DFT results

[r²SCAN+rVV10] Li2ZnSiTe2Se2 (Pc): volume = 25.3 Å³/atom
[DFT (PBEsol)] orthorhombic Zn2Fe2Cr23Mo3 (No. 38) (remark: the magnetic order is undecided): net moment = 0.12 μB/atom
[r²SCAN+rVV10] monoclinic TlIO7Se (No. 4): calculated band gap = 2.67 eV
[r²SCAN+rVV10] Mg3ZnO4 (R-3m): density = 4.50 g/cm³, energy above competing phases = 20 meV/atom, cohesive energy = 4.98 eV/atom
[DFT (r2SCAN)] AgHgVO4 (C2/c), (110) surface: surface energy = 0.40 J/m2
[hybrid DFT (HSE06)] monoclinic Cs4TiO4 (cesium orthotitanate) (No. 14): calculated band gap = 4.42 eV
[r²SCAN+rVV10] rhombohedral Ta10Te5Se14 (No. 146) (remark: the magnetic order is undecided): largest atomic moment = 0.38 μB, magnetisation = 0.00 T, size of the spin polarisation at Fermi level = 5 %, lead of parallel spins over the best other order = -4 meV per magnetic atom
[r²SCANh] orthorhombic PdSiSe (No. 29): calculated least direct gap = 1.06 eV, density = 6.68 g/cm³, energy above competing phases = 152 meV/atom